r²SCAN on HSE06 geometries gives Ta on Si's site in diamond cubic Si in Fd-3m (charge 0, spin 1/2, about D2d symmetry, nucleus: Ta with 4 Si at 2.51 Å, part of the defect and with the most spin) (remark: transition-metal guests' couplings missed their lab check; the orbital term is left out, and may be large; the isotropic part lacks core polarization; in a test radical the isotropic part was over 25% off the all-electron value) an anisotropic hf constant b(¹⁸¹Ta) (defined by A∥ = a + 2b) of -26.8 MHz.